First-principles data

Calculations on the Zn_Ag defect in BaMg2AgIn intermetallic (I4mm, No. 107) (11.1% Zn) with r2SCAN+D3(BJ) yield an electronic DOS in a window of about ±0.4 eV centered on the Fermi energy of 0.639 states/eV per atom.
With HSE06, we obtain for the Zn_Mg defect in Mg2MoPd9 intermetallic (P4/mmm, No. 123) (1 in 8) an electronic DOS in a window of about ±0.4 eV centered on the Fermi energy of 0.452 states/eV per atom.
With r2SCAN, we obtain for Te substituting for S (next to 2 Cu and 2 Ge) in Cu2GeS3 (Imm2) (1 in 15) an electronic DOS in a window of about ±0.4 eV centered on the Fermi energy of 0.095 states/eV per atom.
With mBEEF, we obtain for the Vac_U^{0} defect in uranium arsenide (U3As4) (I-43d, No. 220) (28-atom cell) an electronic DOS in a window of about ±0.4 eV centered on the Fermi energy of 1.157 states/eV per atom, a degree of spin polarisation around E_F of 71.36 %, a net spin magnetisation per cell of 18.61 μ_B and a largest atomic spin magnetic moment of 1.865 μ_B.
With BEEF-vdW, we obtain for ordered Ta0.5Nb0.5Zn3 (P4/mmm, No. 123) an electronic DOS in a window of about ±0.4 eV centered on the Fermi energy of 0.357 states/eV per atom.
Calculations on the In_Bi^{0} defect in MgInBi intermetallic (Pnma, No. 62) (24-atom cell) with r2SCAN+SOC yield an electronic DOS in a window of about ±0.4 eV centered on the Fermi energy of 0.334 states/eV per atom.
With HSE06, we obtain for Sr2PdGa10 (I4/mmm) (remark: doubtful) an electronic DOS in a window of about ±0.4 eV centered on the Fermi energy of 0.223 states/eV per atom.
With r2SCAN, we obtain for lanthanum copper manganese arsenide (La2Cu9Mn3As7) (P-6, No. 174) (remark: not the ground state) an electronic DOS in a window of about ±0.4 eV centered on the Fermi energy of 0.230 states/eV per atom, a degree of spin polarisation around E_F of -6.78 % and a largest atomic spin magnetic moment of 4.097 μ_B.
With PBEsol, we obtain for Zn substituting for Cu in Au2CuAlTe4 (I-42m) (1 in 4) an electronic DOS in a window of about ±0.4 eV centered on the Fermi energy of 0.466 states/eV per atom.
Calculations on Ta substituting for Ca (next to 3 Ga, 7 In and 3 Pt) in Ca2Pt2In3Ga (Cm) (1 in 8) with HSE03 yield an electronic DOS in a window of about ±0.4 eV centered on the Fermi energy of 0.362 states/eV per atom.
Calculations on Ca substituting for Mg in MgY3O (R-3m) (1 in 7) with HSE06 yield an electronic DOS in a window of about ±0.4 eV centered on the Fermi energy of 0.570 states/eV per atom.
Calculations on Ag substituting for Au in B11 TiAu (P4/nmm) (12.5% Ag) with r2SCAN yield an electronic DOS in a window of about ±0.4 eV centered on the Fermi energy of 0.536 states/eV per atom.
With BEEF-vdW, we obtain for the Vac_Hf^{0} defect (site 1 of 2) in ordered Hf1.5Zr0.5NbN3 (P-6m2, No. 187) (48-atom cell) an electronic DOS in a window of about ±0.4 eV centered on the Fermi energy of 0.282 states/eV per atom.
With PBEsol, we obtain for the Ni_Ti defect in magnesium titanium oxide (MgTi2O4) (Fd-3m, No. 227) (12.5% Ni) an electronic DOS in a window of about ±0.4 eV centered on the Fermi energy of 0.546 states/eV per atom, a degree of spin polarisation around E_F of -12.10 %, a net spin magnetisation per cell of 2.304 μ_B and a largest atomic spin magnetic moment of 1.335 μ_B.
With SOGGA, we obtain for the Vac_C^{0} defect in Y4CNO2 (I4/mmm, No. 139) (32-atom cell) an electronic DOS in a window of about ±0.4 eV centered on the Fermi energy of 0.236 states/eV per atom.
With PBEsol, we obtain for the N_i^{0} defect in AgSn2TeSe3 (R-3m, No. 166) (28-atom cell) an electronic DOS in a window of about ±0.4 eV centered on the Fermi energy of 0.296 states/eV per atom.